According to HSE06, the point defect Be(W) in WO3 [#14] (remark: this charge state isn't settled) has a distance from the Be atom to its nearest neighbour, O (charge +2) of 1.53 Å, a displacement of the Be atom from the lattice site (charge +2) of 1.18 Å, a distance from the Be atom to its nearest neighbour, O (charge +1) of 1.57 Å, a displacement of the Be atom from the lattice site (charge +1) of 0.96 Å, a distance from the Be atom to its nearest neighbour, O (charge -1) of 1.57 Å and a displacement of the Be atom from the lattice site (charge -1) of 0.78 Å.
At the PBEsol level, perovskite BaZrO3 with 1 Ga for Zr and 1 Nb for Zr in 8 formula units (lowest arrangement found, stress-free, space group C2/m, pseudocubic axes a ≤ b ≤ c) (remark: not checked against measurements) shows a lattice constant a of 4.136 Å, a lattice constant b of 4.136 Å, a lattice constant c of 4.156 Å, a volume per formula unit of 71.09 Å³, a mean bond angle at the anions that join octahedra of 173.8 degrees and a largest deviation of a cell angle from 90° of 0.1 degrees.
According to r²SCAN, a Ga vacancy decorated with 2 H near the a-Al2O3/a-InGaZnO4 heterointerface (2.2 Å deep in a-InGaZnO4, measured from interface 1) (remark: one site in one model; a metastable level in HSE06; the glass itself may hold the carrier; the passivant doesn't stay bonded at the defect; includes a wider rearrangement of the stack; an unsure charge correction; the same calculation in HSE06 missed its lab check) has a transition level above valence band of amorphous InGaZnO4 (0/-1) of 0.32 eV.
According to RPBE, a Mg adatom on W(110) (remark: the same calculation in r2SCAN+rVV10 missed its lab check on barriers) has a hopping diffusion barrier in the easiest direction of 0.223 eV.
At the optB88-vdW//PBE0-D3(BJ) level, the gas-phase reaction CH3C(CH3)NCHCH2 → CH3C(CH3)N + CH2CH (remark: not checked against measurements) shows a reaction enthalpy at 298 K of 358.3 kJ/mol.
According to r2SCAN+rVV10, a zero-bias MIM junction of FE ZrO2(001) (Pca2_1) with Mo(110) on both sides (8 cation planes thick, bcc Mo strained to fit the film, abrupt single-domain model, polarization counted from cubic fluorite, with 1/2 O removed and 1/2 F added for each outermost cation at its top interface, polarized away from the top interface, planes counted from the interface that the polarization points away from) (remark: not checked against measurements) has an out-of-plane polar cation-anion offset in cation plane 2 of 0.27 Å, an out-of-plane polar cation-anion offset in cation plane 3 of 0.28 Å, an out-of-plane polar cation-anion offset in cation plane 4 of 0.29 Å, an out-of-plane polar cation-anion offset in cation plane 5 of 0.29 Å, an out-of-plane polar cation-anion offset in cation plane 6 of 0.29 Å and an out-of-plane polar cation-anion offset in cation plane 7 of 0.29 Å.
At the transition-state theory on rev-vdW-DF2//r2SCAN+rVV10 level, the reaction O-H* + SiMe4 → O-SiMe3* + CH4 (first ligand exchange) on a-SiO2 surface with an areal OH density of 4.1 × 10¹⁴ cm⁻² (calculated in a cell of 1.45 square nanometers) (remark: r2SCAN+rVV10 missed its lab check on barriers; one patch of a glass that a learned potential made; the reference surface relaxed to a lower form) shows a log10 of the rate of crossing the barrier in s⁻¹ (from the gas at 1 Torr, per free site, 100 °C) of -9.7, a log10 of the rate of crossing the barrier in s⁻¹ (from the gas at 1 Torr, per free site, 200 °C) of -7.3, a log10 of the rate of crossing the barrier in s⁻¹ (from the gas at 1 Torr, per free site, 300 °C) of -5.6, a log10 of the rate of crossing the barrier in s⁻¹ (from the gas at 1 Torr, per free site, 400 °C) of -4.5, a log10 of the rate constant of crossing the barrier in s⁻¹ (from the adsorbed state, 100 °C) of -5.1 and a log10 of the rate constant of crossing the barrier in s⁻¹ (from the adsorbed state, 200 °C) of -1.2.
According to r²SCAN, cleavage through a sheet of interstitial F in the (111) plane of Rh [Fm-3m] (4.0 F per nm² or 1 per 4 primitive cells of the plane, neutral cell, cut between atomic planes 2.19 Å apart, with F on the relaxed surface after cleaving) (remark: r2SCAN probably overstates the clean faces' magnetism) has a work function (of the face with F) of 5.87 eV.